{"compound": "In3Al2P4Sb", "space_group": "R3m", "system": "+4.5% biaxial strain in the (0001) plane, other dimensions held", "method": "PET-OMAD-S (machine-learned potential)", "remark": "without LO-TO splitting", "highest-frequency Γ mode without LO–TO splitting [cm^-1]": 406}
{"compound": "hexagonal Al3Ni2Sr", "space_group": "P6/mmm", "method": "DFT-r2SCAN", "electronic DOS in a window of about ±0.2 eV centered on the Fermi energy [states/eV per atom]": 0.775}
{"compound": "trigonal MgRbSbI6", "space_group": "P312", "system": "P = 2 GPa", "method": "DFT-r2SCAN", "mean clamped-ion dielectric constant": 4.592, "zero-frequency electronic refractive index (directional average)": 2.143, "linear birefringence (e-ray index minus o-ray index)": -0.177}
{"compound": "monoclinic AlGaInAs3", "space_group": "Cm", "method": "DFT-PBEsol", "m_e* [m_0]": 0.04}
{"compound": "cubic InMg7", "space_group": "Fm-3m", "method": "PET-MAD-S 1.6 (machine-learned potential)", "bulk modulus B [GPa]": 40}
{"compound": "orthorhombic Al3Mo2", "space_group": "Fdd2", "method": "PET-OMAD-S (machine-learned potential)", "formation energy per atom [eV per atom]": -0.10}
{"compound": "monoclinic ordered LiGaS1.5Se0.5", "space_group": "C2", "system": "shear strain of +6.75% between the [001] and [010] directions", "method": "DD-r²SCANH", "calculated E_gap [eV]": 4.63}
{"compound": "trigonal SrZnO2 (strontium zinc oxide)", "space_group": "P3121", "method": "MACE-MPA-0 (machine-learned potential)", "bulk modulus B [GPa]": 88}